Calculated properties

Formula; Space group; Method; B0 [GPa]
hexagonal V2MoB6; P6/mmm, hexagonal; PET-OMAD-S (machine-learned potential); 261
triclinic HgCoC4N4Se3S; P1, triclinic; GGA-PBEsol; 7